Task: estimate the LDA result for tetragonal LaHgSbO (space group P4/nmm, tetragonal).
Answer: softest optical mode frequency at q = 0 (negative if unstable) 41.96 cm⁻¹